[vdW-DF2] Hf3Ir3Co3Al2In (Imm2, orthorhombic) (remark: doubtful: it includes the strain energy of another functional's geometry): alloy formation enthalpy from the F-43m parent compounds HfIrCoAl and HfIrCoIn = 3.641 meV per atom
[r2SCAN+rVV10] Hf3Ir3Co3AlIn2 (Imm2) (remark: doubtful: it includes the strain energy of another functional's geometry): alloy formation enthalpy from the F-43m parent compounds HfIrCoAl and HfIrCoIn = 0.646 meV per atom